DFT results

Calculations on As3SeS5I (P-1) with r²SCAN+D4 yield a volumetric mass density of 3.45 g/cm3 and an energy relative to the most stable decomposition products of 96 meV per atom.

Calculations on Ta2H (P23) with r2SCAN yield a volumetric mass density of 15.48 g/cm3, an energy relative to the most stable decomposition products of 67 meV per atom, a cohesive energy of 6.20 eV atom⁻¹ and a Fermi-level density of states of 0.80 per eV per atom.